Computed values

RbICl6 in R-3m
functional: r²SCAN
lattice parameter c: 8.669 Å
calculated density: 2.839 g/cm3
mean nearest-neighbour distance: 2.617 Å

Pd5Au2Cu in I4/mmm, +0.75% uniaxial strain along [100]
functional: r²SCAN
lattice parameter c: 7.973 Å
calculated density: 13.45 g/cm3
mean nearest-neighbour distance: 2.758 Å
d<sub>min</sub>(Cu–first shell): 2.758 Å
d<sub>max</sub> from Cu to its first coordination shell: 2.794 Å
average lateral strain: -0.271 %

C2H12F6N2Si in C2/c
functional: r2SCAN+D3(BJ)
remark: doubtful: two programs disagree under rVV10
lattice parameter c: 9.169 Å

FeCo<sub>5</sub>Li<sub>2</sub> in I4/mmm, -0.8% axial strain in the [100] direction
functional: GGA-PBEsol
lattice parameter c: 10.99 Å
calculated density: 7.031 g/cm3
mean nearest-neighbour distance: 2.392 Å
d<sub>min</sub>(Fe–first shell): 2.383 Å
d<sub>max</sub> from Fe to its first coordination shell: 2.392 Å
average lateral strain: 0.304 %

Sc2ZrTiCo4 in P4/mmm, +2.4% biaxial strain in the (100) plane
functional: r²SCAN
remark: doubtful
lattice parameter c: 6.402 Å
calculated density: 6.160 g/cm3
mean nearest-neighbour distance: 2.677 Å
d<sub>min</sub>(Ti–first shell): 2.653 Å
d<sub>max</sub> from Ti to its first coordination shell: 2.735 Å
(100) out-of-plane strain: -1.544 %

ordered Ge<sub>0.5</sub>Si<sub>0.5</sub>O<sub>2</sub> in P-42<sub>1</sub>m, (100) in-plane biaxial strain of +1.6%
functional: GGA-PBEsol
lattice parameter c: 5.670 Å
calculated density: 5.205 g/cm3
mean nearest-neighbour distance: 1.811 Å
d<sub>min</sub>(O–first shell): 1.793 Å
d<sub>max</sub> from O to its first coordination shell: 1.898 Å
(100) out-of-plane strain: -1.558 %

NdPd2Sn2 in I4/mmm
functional: GGA-PBEsol
lattice parameter c: 10.77 Å
calculated density: 8.899 g/cm3
mean nearest-neighbour distance: 2.792 Å
d<sub>min</sub>(Nd–first shell): 3.498 Å
d<sub>max</sub> from Nd to its first coordination shell: 3.521 Å

Ba4Hf3Se10 in I4/mmm
functional: r²SCAN
remark: doubtful
lattice parameter c: 37.11 Å